crystal & case & functional & remark & log10 of the Eyring rate per bond in s⁻¹ (80 °C, 1 mol/L of etchant) \\
\hline
reaction of F⁻ with the SiGe oxide cluster model Ge(OH)$_3$-OSi(OH)$_3$ that breaks the Ge–O bond in aqueous solution & explicit solvation by 3 further H2O, 1 mol dm⁻³ etchant, by an associative mechanism & r2SCAN-D4/SMD//B3LYP-D4 & this method missed its lab check; the change with temperature is unreliable & 4.4 \\